We ran HSE06 on r²SCAN+rVV10 geometries on polar orthorhombic (Pca21) Hf0.5Zr0.5O2 with Al on 6.25% of the cation sites, Y on 6.25% of the cation sites and compensating vacancies on 3.12% of the O sites (stress-free, one quasi-random Hf14Zr14Al2Y2O62 cell, lowest unconstrained path found for polarization reversal in 32 formula units) (remark: not checked against measurements) and found that its ΔE_sw (switching barrier) is 58.6 meV per formula unit.